Formula  Space group  Functional  Result
Ag1 F6 Ta1  R3̄  r²SCAN  calculated least direct gap 4.01 eV
I1 O2 Ta1  Cmcm  HSE06  calculated least direct gap 1.82 eV
Cs1 H1 O1  Pnma  HSE06  calculated least direct gap 5.43 eV
P2 Se1 Zn4  I4̄m2  r²SCAN  calculated least direct gap 0.70 eV
LiCaAs  Pnma  r²SCAN+rVV10  calculated least direct gap 1.48 eV
Ca2 Cu1 Fe1 O6  R3̄  r²SCAN+U  calculated least direct gap 0.23 eV
Bi1 Cs3 O4  Pnma  HSE06  calculated least direct gap 3.63 eV
Co1 F4 Li1  P2₁/c  r²SCAN+U  calculated least direct gap 2.78 eV
As1 Cs1 Mo1 O6  Fddd  PBE0  calculated least direct gap 5.06 eV; density 4.37 g/cm³
Al2Br3Cl3  P31m  HSE06  calculated least direct gap 5.15 eV
Bi2 O6 Sr1  P3̄1m  HSE06  calculated least direct gap 2.91 eV
Cl2 Lu2 Si1  R3̄m  HSE06  calculated least direct gap 0.84 eV